Computed values

the 180° domain wall on (11-20) in wurtzite Al0.667Lu0.333N, the armchair inversion boundary, one random arrangement of 240 sites by LDA on r²SCAN+rVV10 geometries (remark: not checked against measurements) → domain wall energy per unit area 230 mJ/m², average domain wall migration barrier per unit area for a one-step advance of a flat wall 158 mJ/m²
180° domain wall of (110) orientation in Hf0.75Zr0.25O2 in its polar orthorhombic Pca2_1 structure, a twin that exchanges a and b, by the operation (b,-a,-c), cations ordered with one Zr in each 12-atom cell by HSE06 on r²SCAN+rVV10 geometries (remark: not checked against measurements; the cell's two walls differ) → domain wall energy per unit area 504.8 mJ/m², E_b for whole-wall migration by one step, oxygen staying within its cation tetrahedron 93.3 mJ/m²
180° domain wall of (100) orientation in HfO2 in its polar orthorhombic Pca2_1 structure, ε_biax = -1% in the plane ⊥ polar axis, tetragonal pattern kept, polar layers shifted by ½ cell by DFT (PBEsol) (remark: not checked against measurements; the functionals may have ended in unlike forms of the wall) → domain wall energy per unit area 500.8 mJ/m²
180° domain wall of (010) orientation in Hf0.857Y0.071Nb0.071O2 in its polar orthorhombic Pca2_1 structure, tetragonal pattern flipped at the wall, polar layers unshifted, local structure as in the Pbca phase, one random solid-solution snapshot, N = 168 sites by LDA on r²SCAN+rVV10 geometries (remark: not checked against measurements) → domain wall energy per unit area -45 mJ/m², mean DW motion barrier, flat wall, one step, O crossing cation plane 281 mJ/m²